Calculated properties

PBEsol ΔSCF on r2SCAN+rVV10 geometries run on pristine AlN(101̄0), O atom (bonded to C, and to Al of the surface; O-C 1.21 Å, O-surface Al 1.87 Å; one of 2 alike) of intact adsorbed W(CO)6, coverage 1.08 per nm² (remark: its lab check passed, but had no case like this; at best metastable, as a reacted form is lower; a bond of the surface opens) finished: O 1s binding energy (referenced to the vacuum level of the adsorbate-free surface, calibrated to one measured line) = 538.05 eV
r2SCAN ΔSCF on r2SCAN+rVV10 geometries run on hydroxylated monoclinic ZrO2(-111), with 4.5 bridging OH per nm², surface O atom (bonded to 3 Zr, and to W of the adsorbate; 0.8 Å below the adsorbate-free surface's top heavy atom) beside intact adsorbed WF6, coverage 0.75 per nm² (remark: its lab check passed, but had no case like this; a bond of the surface opens) finished: O 1s binding energy (referenced to the vacuum level of the adsorbate-free surface, calibrated to one measured line) = 535.54 eV, O 1s chemical shift referenced to the substrate's own O 1s line = 0.88 eV, O 1s initial-state shift vs. the substrate line = 0.78 eV, O 1s core-level shift from the substrate line (final-state part only) = 0.10 eV
PBEsol ΔSCF on r2SCAN+rVV10 geometries run on hydroxyl-covered (0001) face of alpha-Al₂O₃ bearing 15.3 bridged OH groups per square nanometre, O atom (in C4H10AlO3; bonded to O and C; accepting an H bond from O) of the adsorbed product of the step O-AlEt2* + O3 → O-AlEt(CH2CH2-OOOH)* (earlier: AlEt3 monomer binds at O-H and loses Et as C2H6), coverage 0.73 per nm² (remark: its lab check passed, but had no case like this; the product may have lower forms; less sure, as electrons probably drifted into a level that the hole pulls down) finished: O 1s binding energy (referenced to the vacuum level of the adsorbate-free surface, calibrated to one measured line) = 538.02 eV, O 1s chemical shift referenced to the substrate's own O 1s line = 3.68 eV
HSE06 ΔSCF on r2SCAN+rVV10 geometries run on α-cristobalite SiO2(101) with 4.9 single silanols per nm², O atom (in Cl2H2O2V; bonded to H and V; accepting an H bond from O; one of 2 alike) of the adsorbed product of the step O-VOCl2* + H2O → O-VCl2(OH)2* (earlier: VOCl3 binds at O-H and loses Cl as HCl), coverage 0.61 per nm² (remark: its lab check passed, but had no case like this; the product may have lower forms) finished: O 1s binding energy (referenced to the vacuum level of the adsorbate-free surface, calibrated to one measured line) = 537.51 eV, O 1s chemical shift referenced to the substrate's own O 1s line = -0.44 eV
r2SCAN ΔSCF on r2SCAN+rVV10 geometries run on hydroxylated monoclinic HfO2(001), with 7.6 bridging OH per nm², surface O atom (bonded to H and 2 Hf; accepting an H bond from O; 0.2 Å below the adsorbate-free surface's top heavy atom) beside reacted HCl (split into Cl (on Hf) and H (on O)), coverage 0.95 per nm² (remark: its lab check passed, but had no case like this; other products may be lower) finished: O 1s binding energy (referenced to the vacuum level of the adsorbate-free surface, calibrated to one measured line) = 537.04 eV, O 1s chemical shift referenced to the substrate's own O 1s line = 1.73 eV, O 1s initial-state shift vs. the substrate line = 0.77 eV, O 1s core-level shift from the substrate line (final-state part only) = 0.96 eV
r2SCAN ΔSCF on HSE06 geometries run on SiO2 on 3C-SiC(001), mean line of the regular O atoms inside the amorphous SiO2 in a stack (remark: one small model of the interface) finished: core-level O 1s binding energy (from the valence band maximum of 3C-SiC, calibrated to one measured line) = 531.18 eV
PBEsol ΔSCF on r2SCAN+rVV10 geometries run on (001)-oriented anatase TiO₂ after surface hydroxylation (4.7 × 10¹⁴ terminal OH groups/cm²), O atom (bonded to Mo) of intact adsorbed MoOCl4, coverage 0.78 per nm² (remark: its lab check passed, but had no case like this; the real surface's full reconstruction is left out; less sure, as electrons probably drifted into a level that the hole pulls down) finished: O 1s binding energy (referenced to the vacuum level of the adsorbate-free surface, calibrated to one measured line) = 537.46 eV, O 1s chemical shift referenced to the substrate's own O 1s line = 1.77 eV
r2SCAN ΔSCF on r2SCAN+rVV10 geometries run on NiSi(010) (clean surface, Pnma indexing, b = shortest axis), O atom (bonded to H and Si, and to Si of the surface) of intact adsorbed SiMe3(OH), coverage 0.89 per nm² (remark: its lab check passed, but had no case like this; the thin slab distorts; the surface is metastable, as it has a lower form) finished: O 1s core-level binding energy (CLBE, Fermi-level reference, aligned to one measured peak) = 533.46 eV
PBEsol ΔSCF on r2SCAN+rVV10 geometries run on hydroxylated (0001) surface of wurtzite ZnO with 5.6 bridging OH groups per nm², surface O atom (bonded to H and 2 Zn; accepting an H bond from O; 0.2 Å above the adsorbate-free surface's top heavy atom) beside intact adsorbed SiHCl3, coverage 0.92 per nm² (remark: its lab check passed, but had no case like this; the slab has an unscreened polarization field; the slab's own field lowers the top's lines by roughly 0.2 eV against the substrate's; at best metastable, as a reacted form is lower; a bond of the surface opens) finished: O 1s binding energy (referenced to the vacuum level of the adsorbate-free surface, calibrated to one measured line) = 534.82 eV, O 1s chemical shift referenced to the substrate's own O 1s line = 1.30 eV
PBEsol ΔSCF on r2SCAN+rVV10 geometries run on amorphous InGaZnO₄ surface with OH at an areal density of 6.9 nm⁻², surface O atom (bonded to Zn and 2 Ga, and to Zr of the adsorbate; 0.5 Å below the adsorbate-free surface's top heavy atom) beside the adsorbed product of the step O-H* + O-Zr(C5H5)(NMe2)2* → (O)2Zr(C5H5)(NMe2)* + HNMe2 (earlier: ZrCp(NMe2)3 binds at O-H and loses NMe2 as HNMe2), coverage 0.86 per nm² (remark: its lab check passed, but had no case like this; one small patch, and a learned potential made the glass; the surface is metastable, as it has a lower form; the product may have lower forms) finished: O 1s binding energy (referenced to the vacuum level of the adsorbate-free surface, calibrated to one measured line) = 535.64 eV, O 1s chemical shift referenced to the substrate's own O 1s line = 1.00 eV
PBEsol ΔSCF on r2SCAN+rVV10 geometries run on clean β-Ga₂O₃(010) surface, surface O atom (bonded to N of the adsorbate; 2.0 Å above the adsorbate-free surface's top heavy atom) beside reacted NF3 (split into NO (with O from the slab, with no bond to the surface) and 3 × F (on Ga)), coverage 0.73 per nm² (remark: its lab check passed, but had no case like this; the surface is metastable, as it has a lower form; other products may be lower; less sure, as electrons probably drifted into a level that the hole pulls down) finished: O 1s binding energy (referenced to the vacuum level of the adsorbate-free surface, calibrated to one measured line) = 540.90 eV, O 1s chemical shift referenced to the substrate's own O 1s line = 4.48 eV
r2SCAN ΔSCF on r2SCAN+rVV10 geometries run on (2×1)-reconstructed Ge(100) surface with one Ge–OH and one Ge–H per dimer, all Ge–OH on the same side of the row, surface O atom (bonded to H and Ge, and to Mg of the adsorbate; 0.1 Å below the adsorbate-free surface's top heavy atom) beside the adsorbed product of the step O-H* + MgCp2 → O-Mg(C5H5)* + CpH, coverage 0.78 per nm² (remark: its lab check passed, but had no case like this; the product may have lower forms) finished: O 1s binding energy (referenced to the vacuum level of the adsorbate-free surface, calibrated to one measured line) = 537.04 eV
PBEsol ΔSCF on r2SCAN+rVV10 geometries run on clean β-Si₃N₄(0001) surface, O atom (in OH; bonded to H, and to Si of the surface; donating an H bond to N; one of 2 alike) of reacted H2O2 (split into 2 × OH (on Si)), coverage 0.67 per nm² (remark: its lab check passed, but had no case like this; the surface is metastable, as it has a lower form; other products may be lower) finished: O 1s binding energy (referenced to the vacuum level of the adsorbate-free surface, calibrated to one measured line) = 536.25 eV
r2SCAN ΔSCF on r2SCAN+rVV10 geometries run on bare Pd(111), O atom (bonded to C, and to Pd of the surface) of intact adsorbed HCOOH, coverage 0.95 per nm² finished: O 1s core-level binding energy (CLBE, Fermi-level reference, aligned to one measured peak) = 531.95 eV
r2SCAN ΔSCF on r2SCAN+rVV10 geometries run on (2×1)-reconstructed Si(100) surface with one Si–NH₂ and one Si–H per dimer, all Si–NH₂ on the same side of the row, O atom (in CH2O2; bonded to C, and to Si of the surface) of reacted HCOOH (inserted into a surface Si-Si bond), coverage 0.85 per nm² (remark: other products may be lower) finished: O 1s binding energy (referenced to the vacuum level of the adsorbate-free surface, calibrated to one measured line) = 535.93 eV
LAK ΔSCF on r2SCAN geometries run on orthorhombic Hf₀.₅Zr₀.₅O₂ thin film between (111)-oriented TiN electrodes, with 5.6 additional oxygen atoms per square nanometer, O atom (bonded to 2 Hf at 2.02 to 2.15 Å and 1 Zr at 2.03 Å; 3.1 Å from the defect's centre; 4.2 Å into the orthorhombic Hf0.5Zr0.5O2 from the electrode's outer plane that the polarization points away from) at Si on Zr's site (3.2 Å into the orthorhombic Hf0.5Zr0.5O2 from the electrode's outer plane that the polarization points away from) in a stack (remark: atoms' shifts narrowly missed their lab check; one small model of the interface; the oxide has a head-to-head domain wall; the oxide's binding energies are probably too high) finished: O 1s XPS peak position in binding energy (EF = 0, calibrated to one measured peak) = 531.16 eV
PBEsol ΔSCF on r2SCAN+rVV10 geometries run on TiN(111), with a full layer of O in the places of the next N, and H on one O in three, surface O atom (bonded to 3 Ti; accepting an H bond from N; 0.1 Å below the adsorbate-free surface's top heavy atom; one of 3 alike) beside reacted Hf(NMe2)4 (turned into C8H27HfN4 (with H3 from the slab, on O)), coverage 0.62 per nm² (remark: its lab check passed, but had no case like this; an idealized termination; other products may be lower; the hole is probably overscreened in this small cell) finished: O 1s core-level binding energy (CLBE, Fermi-level reference, aligned to one measured peak) = 530.61 eV
LAK ΔSCF on r2SCAN geometries run on TiN(001)/a-HfO₂/TiN(001) MIM structure, added O atom (bonded to 6 Ti at 2.17 to 2.21 Å; 4.2 Å into the electrode from the electrode's outer plane) at O on N's site (4.2 Å into the electrode from the electrode's outer plane) in a stack (remark: atoms' shifts narrowly missed their lab check; one small model of the interface; the stack has a lower, rebuilt form) finished: O 1s XPS peak position in binding energy (EF = 0, calibrated to one measured peak) = 531.39 eV